First-principles data

| Compound | Symmetry | System | Functional | Remark | Result |
|---|---|---|---|---|---|
| NiRh$_{2}$MgC | P4/mmm | (110)-plane biaxial strain: -1.6% | HISS | - | calculated band gap E$_{g}$ 0.00 eV |
| SnSrF$_{6}$ | R-3 | - | SG4 | doubtful | reciprocal of the direction-averaged inverse hole effective mass 6.695 m0 |